Calculated properties

A (010)-oriented surface of Zn2CoO3 [Imm2] was studied in DFT (r2SCAN), where its surface energy equals 1.08 J/m². A (001)-oriented surface of Cu2MgGeTe4 [I-42m] was studied in r²SCAN+rVV10, where its surface energy equals 0.45 J/m². A (12-32)-oriented surface of ordered PbZr0.75Ti0.25O3 [R3m] was studied in DFT (r2SCAN), where its surface energy equals 0.97 J/m². Within DFT (r2SCAN), a (1-11)-oriented surface of K4ZnSeS2 [P-1] is found to have a surface energy of 0.26 J/m². Within DFT (r2SCAN), a (100)-oriented surface of SnSe (tin selenide) [Pnnm] is found to have a surface energy of 0.10 J/m². Within DFT (r2SCAN), a (31-1)-oriented surface of Ca3V2O8 (calcium orthovanadate) [C2/m] is found to have a surface energy of 0.74 J/m². Within r²SCAN+rVV10, a (011)-oriented surface of LiGa6Si [Imm2] (remark: may be polar) is found to have a surface energy of 0.94 J/m². Within DFT (r2SCAN), a (201)-oriented surface of Li4AgAuSb2 [P-4m2] is found to have a surface energy of 0.50 J/m². A (100)-oriented surface of Cu(CO)(PF6) [P213] was studied in r²SCAN+U+rVV10, where its surface energy equals 0.10 J/m². The (112) surface of Ga4Bi3As [I-42m] was studied in DFT (r2SCAN), where its surface energy equals 0.57 J/m². Within DFT (r2SCAN), a (11-20)-oriented surface of TbBiO3 [R3c] (remark: perhaps lowered by a distortion) is found to have a surface energy of 0.90 J/m². Within DFT (r2SCAN), the (12-35) surface of VW4 [R-3m] is found to have a surface energy of 3.76 J/m².